Calculated properties

| compound | symmetry | functional | result |
|---|---|---|---|
| Na<sub>2</sub>Ba<sub>2</sub>UO<sub>2</sub>S<sub>4</sub> | #2 | r2SCAN | calculated band gap 1.43 eV |
| Ti2WCu6 | P6/mmm | PET-MAD-S 1.6 (machine-learned potential) | formation energy 0.03 eV/atom |